Computed values

NbHf2C3 [P-3m1], neutral hafnium-site vacancy, vs. pure elements, 24 atoms/cell
functional: DFT (PBEsol)
energy of formation: 8.39 eV

Ag14SnGe [Amm2], neutral O interstitial, 32-atom cell, from the pure elements
functional: MACE-MPA-0 (machine-learned potential)
energy of formation: -0.91 eV

ZnHg2Se3 [P3m1], neutral selenium-site vacancy (next to 3 Hg and 1 Zn), vs. pure elements, 24 atoms/cell
functional: HSE06 hybrid DFT
remark: doubtful: it includes the strain energy of another functional's geometry
energy of formation: 2.16 eV

Y6Si2SbTe3 [P-1], neutral yttrium-site vacancy (next to 3 Si and 3 Te), vs. pure elements, 36 atoms/cell
functional: DFT (PBEsol)
energy of formation: 4.55 eV

Mo2Ta2S7Te [P3m1], neutral molybdenum-site vacancy (site 1 of 2), vs. pure elements, 36 atoms/cell
functional: rev-vdW-DF2
energy of formation: 6.05 eV

Ba2Au5Ge3 [P-4m2], neutral Au vacancy (site 2 of 4), 30-atom cell, from the pure elements
functional: BEEF-vdW
remark: doubtful: it includes the strain energy of another functional's geometry
energy of formation: 0.43 eV

Zn7S6Te [R3m], neutral Te-on-Zn antisite (site 7 of 7), 42-atom cell, from the pure elements
functional: HSE06 hybrid DFT
energy of formation: 3.38 eV

ordered AlP0.25As0.75 [Pmn2_1], neutral arsenic-site vacancy (site 3 of 3), vs. pure elements, 32 atoms/cell
functional: r2SCAN meta-GGA
energy of formation: 4.49 eV

Mn2K3O8 [R-3m], neutral oxygen-site vacancy (2-fold site), vs. pure elements, 26 atoms/cell
functional: r2SCAN meta-GGA
energy of formation: 2.41 eV

Mg5Y6Bi [Immm], neutral Bi-on-Mg antisite (site 1 of 3), 24-atom cell, from the pure elements
functional: r2SCAN meta-GGA
energy of formation: -1.45 eV

Ta2Te2Se, neutral tellurium-site vacancy (site 1 of 2) in a sheet, vs. pure elements, 30 atoms/cell
functional: DFT-LDA
remark: doubtful: it includes the strain energy of another functional's geometry
energy of formation: 3.02 eV

AuTeH [P-1], neutral hydrogen-site vacancy, vs. pure elements, 36 atoms/cell
functional: PET-MAD-S 1.6 (machine-learned potential)
remark: doubtful: it includes the strain energy of another functional's geometry
energy of formation: 1.01 eV